DFT results

We ran r2SCAN+rVV10//rev-vdW-DF2 on the SiHCl3* → SiCl3* + H* step on a CoSi(100) slab with Co/Si termination and 2.6 acac per nm² already adsorbed (1.56 nm² cell, acac: acetylacetonate) (remark: the same calculation in rev-vdW-DF2 missed its lab check on clean surfaces' barriers; a lower path may have been missed; DFT didn't follow the whole path; the slab's lower magnetic state isn't used) and found that its activation barrier from the adsorbed reactant is 1.04 eV and its energy of the transition state relative to the gas-phase reactant is 0.48 eV.
We ran optB88-vdW//rev-vdW-DF2 on the elementary step CH3OH* → CH3O* + H* over Ru(10-15) in the presence of 1.8 adsorbed PhEt molecules per nm² (1.69 nm² cell, PhEt: ethylbenzene) (remark: the same calculation in rev-vdW-DF2 missed its lab check on clean surfaces' barriers) and found that its activation barrier from the adsorbed reactant is 0.39 eV and its reverse activation barrier from the separately adsorbed products is 1.47 eV.
We ran rev-vdW-DF2 on the reaction Co(CH3C(O)CHC(CH2)O)(acac)* → Co(acac)* + CH3C(O)CHC(CH2)O* on Si-terminated CoSi2(111) (acac: acetylacetonate) (remark: this method missed its lab check; the saddle has no imaginary mode on a rigid slab; the barrier may be too low, as DFT didn't follow the whole path) and found that its activation barrier from the adsorbed reactant is 0.05 eV.
We ran RPBE//rev-vdW-DF2 on *CO2 → *CO + *O on Ni2Al3(10-11) (Al-terminated) and found that its activation barrier from the adsorbed reactant is 0.76 eV and its energy of the transition state relative to the gas-phase reactant is -0.44 eV.
When the reaction CH3CH2I* → C2H5* + I* on Mo(110) with 1.1 toluene per nm² preadsorbed (1.75 nm² cell) is calculated with optB88-vdW//rev-vdW-DF2 (remark: the same calculation in rev-vdW-DF2 missed its lab check on clean surfaces' barriers; further bonds break past the saddle), the activation barrier from the adsorbed reactant is 0.12 eV and the reverse activation barrier from the separately adsorbed products is 2.13 eV.
We ran rev-vdW-DF2 on the reaction Ni(tmeda)(CH3)Cl* → Ni(tmeda)Cl* + CH3* on Al-terminated NiAl(100) (tmeda: tetramethylethylenediamine) (remark: this method missed its lab check; a bond is so stretched that an adsorbate may be little more than its pieces; the saddle has no imaginary mode on a rigid slab) and found that its activation barrier from the adsorbed reactant is 0.32 eV.
We ran optB88-vdW//rev-vdW-DF2 on the elementary step CH3NC(CH2)N* → CH3NC(CH)N* + H* on the Al/Cu-terminated θ-CuAl2(101) surface (remark: the same calculation in rev-vdW-DF2 missed its lab check) and found that its activation barrier from the adsorbed reactant is 1.11 eV.
When the reaction Si3H8* → SiH3SiH2* + SiH3* on Si-terminated IrSi(011) (axes b < a < c) precovered with 4.4 PF3 per nm² (1.57 nm² cell) is calculated with optB88-vdW//rev-vdW-DF2 (remark: the same calculation in rev-vdW-DF2 missed its lab check on clean surfaces' barriers; further bonds break past the saddle), the activation barrier from the adsorbed reactant is 1.93 eV and the energy of the transition state relative to the gas-phase reactant is 1.36 eV.
When detachment of the CCHCHCHCH ring from Rh(cyclo[CCHCHCHCH])(CO)2* on Rh(100), with the ring and Rh(CO)2 both remaining adsorbed is calculated with optB88-vdW//rev-vdW-DF2 (remark: the same calculation in rev-vdW-DF2 missed its lab check; an adsorbate's ring lies on the surface, and has nearly left its metal), the activation barrier from the adsorbed reactant is 0.65 eV.
When NHN(a) → NH(a) + N(a) on the Ir(100) facet is calculated with rev-vdW-DF2 (remark: this method missed its lab check), the activation barrier from the adsorbed reactant is 0.51 eV.
We ran RPBE//rev-vdW-DF2 on the reaction SiH3CH3* → CH3* + SiH3* on Si-terminated tetragonal WSi2(112) precovered with 4.0 N(CH3)2 per nm² (1.24 nm² cell) (remark: the barrier may be too low, as DFT didn't follow the whole path; the reactant is unbound in this method, so this means little) and found that its activation barrier from the adsorbed reactant is 2.16 eV.
When the reaction SiHI2* → SiI2* + H* on Si-terminated Mo3Si(110) precovered with 14.8 N per nm² (1.35 nm² cell) is calculated with optB88-vdW//rev-vdW-DF2 (remark: the same calculation in rev-vdW-DF2 missed its lab check on clean surfaces' barriers; the surface itself rearranges; the layer rearranges into a lower form than its reference; the layer has a lower arrangement that the search missed; counts from the reactant's rearranged layer; the top may be too high, as its layer is in a higher form than the reactant's; may include a further rebuilding of the surface; the top lies below the separated reactants or products), the activation barrier from the adsorbed reactant is 0.29 eV.
We ran RPBE//rev-vdW-DF2 on the reaction Mo((CH3)3CN)(N(CH3)2)2* → Mo((CH3)3CN)(N(CH3)2)* + N(CH3)2* on Mo/Si-terminated tetragonal MoSi2(110) and found that its activation barrier from the adsorbed reactant is 0.70 eV.
We ran optB88-vdW//rev-vdW-DF2 on the reaction Hf(NH2)Br4* → Hf(HBr)(NH)Br3* on Hf/N-terminated HfN(100) (remark: the same calculation in rev-vdW-DF2 missed its lab check) and found that its activation barrier from the adsorbed reactant is 1.77 eV.
When the elementary step Al(N(CH3)2)2F* → Al(N(CH3)2)2* + F* over the Al–Ru-terminated (110) surface of RuAl is calculated with optB88-vdW//rev-vdW-DF2 (remark: the same calculation in rev-vdW-DF2 missed its lab check), the activation barrier from the adsorbed reactant is 1.24 eV and the energy of the transition state relative to the gas-phase reactant is -1.66 eV.
When the reaction CHOH* → COH* + H* on Si-terminated HfSi(210) (axes b < c < a) is calculated with RPBE//rev-vdW-DF2, the activation barrier from the adsorbed reactant is 1.19 eV.